Computed values

[rSCAN] Ba2SrV2O8 (space group R-3m), neutral O interstitial, 26-atom cell, from the pure elements (remark: doubtful: it includes the strain energy of another functional's geometry): formation energy E_f = 3.38 eV
[HISS] Mn2CoZn (110) (space group P4mm, No. 99), 8.0 Å thick film: density of states within about 0.2 eV of the Fermi energy = 0.301 states/eV per atom, spin polarization near the Fermi level = -22.30 %, largest atomic spin magnetic moment = 4.223 Bohr magnetons
[DFT (LDA)] Pt2PdIn4 (space group R-3m), (10-11) surface, 3.6 Å film (remark: doubtful: the k-mesh, or the interpolation on it, may be too coarse): density of states within about 0.2 eV of the Fermi energy = 0.442 states/eV per atom
[DFT (LDA)] Ni2GaP, (010)-cut slab, ca. 8 Å thick, in the ordered crystal's own setting, outermost P sites occupied by As: density of states within about 0.2 eV of the Fermi energy = 0.520 states/eV per atom